Calculated properties

Within rev-vdW-DF2, the reaction CCHCHCHCHCC* + O* → CCCHCHCHCC* + OH* on Mo(110) is found to have a C-H distance in the transition state (breaking bond) of 1.60 Å, a H-O distance in the transition state (forming bond) of 1.22 Å, a magnitude of the transition state's imaginary frequency (rigid slab) of 1448 cm-1, a net Bader charge on the adsorbate in the transition state of -3.41 e and a zero-point correction to the forward barrier of -0.16 eV.
Within rev-vdW-DF2, the reaction (MeCp)* → cyclo[C(CH2)CHCHCHCH]* + H* on Ru(0001) is found to have a C-H distance in the transition state (breaking bond) of 1.46 Å, a magnitude of the transition state's imaginary frequency (rigid slab) of 870 cm-1, a net Bader charge on the adsorbate in the transition state of -0.39 e and a zero-point correction to the forward barrier of -0.13 eV.
the reaction N(CH3)2* → CH3NCH2* + H* on Rh(111) was studied in rev-vdW-DF2, where its C-H distance in the transition state (breaking bond) equals 1.47 Å, its magnitude of the transition state's imaginary frequency (rigid slab) equals 790 cm-1, its net Bader charge on the adsorbate in the transition state equals -0.17 e and its zero-point correction to the forward barrier equals -0.12 eV.
the reaction Ir(C2H4)2(Cp)* + O* → Ir(cyclo[CCHCHCHCH])(C2H4)2* + OH* on Ir(211) was studied in rev-vdW-DF2, where its C-H distance in the transition state (breaking bond) equals 1.35 Å, its H-O distance in the transition state (forming bond) equals 1.26 Å, its magnitude of the transition state's imaginary frequency (rigid slab) equals 1412 cm-1, its net Bader charge on the adsorbate in the transition state equals -0.68 e and its zero-point correction to the forward barrier equals -0.13 eV.